WC gives GeNiSn2Sr in I4mm a volume per atom of 22.2 Å³/atom.
DFT (PBEsol) gives Al3BN4 in P-43m (under biaxial strain of -0.5% in the (110) plane) a volume per atom of 9.2 Å³/atom.